Computed values

[OFR2] MgO4S (space group I-4, no. 82), +0.5% axial strain in the [001] direction: energy relative to the unstrained cell = -0.046 meV/atom, uniaxial stress, positive in tension = 0.110 GPa
[SevenNet-l3i5 (machine-learned potential)] SrOs2O6 (space group P-31m), +0.5% biaxial strain in the (0001) plane: energy relative to the unstrained cell = 0.529 meV/atom, mean in-plane stress, positive in tension = 1.195 GPa
[vdW-DF] chalcopyrite BCuS2, +0.5% axial strain in the [110] direction: energy relative to the unstrained cell = 0.157 meV/atom, uniaxial stress, positive in tension = 0.647 GPa
[PET-MAD-S 1.6 (machine-learned potential)] Mg3HgSe4 (space group P-43m), +2.4% biaxial strain in the (111) plane, other dimensions held: energy relative to the unstrained cell = 10.31 meV/atom, mean in-plane stress, positive in tension = 2.420 GPa
[PET-OMAD-S (machine-learned potential)] wurtzite AlN, (11-20) in-plane biaxial strain of -0.8%: energy relative to the unstrained cell = 1.727 meV/atom, mean in-plane stress, positive in tension = -3.214 GPa
[r²SCAN] O6SbScZn2 (space group R3, no. 146), +3.6% axial strain in the [0001] direction: energy relative to the unstrained cell = 9.099 meV/atom, uniaxial stress, positive in tension = 7.367 GPa
[r²SCAN+D4] SrCu2O2 (strontium copper oxide) (space group I41/amd, no. 141), +2% strain along [001], no Poisson relaxation: energy relative to the unstrained cell = 3.669 meV/atom, uniaxial stress, positive in tension = 3.915 GPa
[OFR2] Mg5ZnO6 (magnesium zinc oxide) (space group R32, no. 155), (0001) in-plane biaxial strain of +0.5%: energy relative to the unstrained cell = 0.389 meV/atom, mean in-plane stress, positive in tension = 1.282 GPa
[PBEsol] chalcopyrite MgN2Si (space group I-42d, no. 122), (001) in-plane biaxial strain of +1%: energy relative to the unstrained cell = 0.997 meV/atom, mean in-plane stress, positive in tension = 1.514 GPa
[LDA] GaAlP2 (gallium aluminum phosphide) (space group P-4m2, no. 115), sheared by +6.75% between the [100] and [001] axes: energy relative to the unstrained cell = 18.43 meV/atom, shear stress = 4.394 GPa
[PBEsol] cotunnite HfO2 (space group Pnma, no. 62), (001) in-plane biaxial strain of -1.2%: energy relative to the unstrained cell = 4.057 meV/atom, mean in-plane stress, positive in tension = -5.646 GPa
[HSE06] famatinite Cu3S4Sb, +1% axial strain in the [100] direction: energy relative to the unstrained cell = 0.313 meV/atom, uniaxial stress, positive in tension = 0.509 GPa
[r²SCAN] BrCd3I2P (space group Pm, no. 6), +1.5% strain along [010], no Poisson relaxation: energy relative to the unstrained cell = 1.106 meV/atom, uniaxial stress, positive in tension = 0.660 GPa
[PBEsol] Bi2Ti4O11 (bismuth titanium oxide) (space group C2/m, no. 12), -0.5% axial strain in the [010] direction: energy relative to the unstrained cell = 0.227 meV/atom, uniaxial stress, positive in tension = -1.168 GPa
[PBEsol] Cd2K2OSe2 (space group C2/m, no. 12), (010) in-plane biaxial strain of -1.5%: energy relative to the unstrained cell = 1.859 meV/atom, mean in-plane stress, positive in tension = -0.814 GPa
[PBEsol+D3] O2S3Sb2Sr2 (space group C2/m, no. 12), (001) in-plane biaxial strain of -1.2%: energy relative to the unstrained cell = 2.314 meV/atom, mean in-plane stress, positive in tension = -1.539 GPa
[HSE06] AsCd2Sb3Sn2 (space group C2, no. 5), +1.5% axial strain in the [100] direction: energy relative to the unstrained cell = 1.283 meV/atom, uniaxial stress, positive in tension = 0.956 GPa
[r²SCAN] Na2LiAg3C6 (space group R32), +2.25% uniaxial strain along [11-20], other dimensions held: energy relative to the unstrained cell = 0.798 meV/atom, uniaxial stress, positive in tension = 0.573 GPa
[SevenNet-0 (machine-learned potential)] Ba-La-Au-Sn compound BaLaAu2Sn2 (space group P-3m1, no. 164), +1.5% strain along [0001], no Poisson relaxation: energy relative to the unstrained cell = 0.841 meV/atom, uniaxial stress, positive in tension = 0.604 GPa
[SevenNet-l3i5 (machine-learned potential)] Sn3Si2 (tin silicide) (space group Imm2, no. 44), +1% strain along [010], no Poisson relaxation: energy relative to the unstrained cell = 0.693 meV/atom, uniaxial stress, positive in tension = 0.758 GPa
[PBEsol] CsMgAgS2 (cesium magnesium silver sulfide) (space group Cmme, no. 67), +3% equibiaxial strain in (010), other strain components zero: energy relative to the unstrained cell = 7.886 meV/atom, mean in-plane stress, positive in tension = 1.477 GPa
[r²SCAN] 4H-CSi, (10-10) in-plane biaxial strain of +1.5%: energy relative to the unstrained cell = 8.085 meV/atom, mean in-plane stress, positive in tension = 8.228 GPa
[HISS+SOC] Pb4SSe2Te (space group Cm, no. 8), +2% axial strain in the [001] direction: energy relative to the unstrained cell = -0.008 meV/atom, uniaxial stress, positive in tension = -0.003 GPa
[LDA] GaInSTe (space group Pm, no. 6), (001) in-plane biaxial strain of -2%: energy relative to the unstrained cell = 3.377 meV/atom, mean in-plane stress, positive in tension = -1.115 GPa